Calculated properties

DFT-LDA predicts that Hf4CdC2As [P-6m2] has a volume of 16 Å³ per atom.

SevenNet-0 (machine-learned potential) gives Mg4RhNi2Ag [R-3m] a volume of 16 Å³ per atom.